Simulation summary

Within r2SCAN, Sr2Pt4Ga3As (space group C222) is found to have a density of states within about 0.4 eV of the Fermi level of 0.359 states/eV per atom.